Calculated properties

Task: estimate the r2SCAN result for orthorhombic La2Co2Rh3B4 [Fmmm, No. 69].
Answer: K_0 184 GPa

Q: What does r2SCAN give for CdSnSb2 [I-42d]?
A: The K_0 is 43 GPa.

Task: estimate the r2SCAN result for BaRh2Cu [R-3m].
Answer: K_0 101 GPa

Task: estimate the r2SCAN result for Mn2Co21B6 [Fm-3m].
Answer: K_0 201 GPa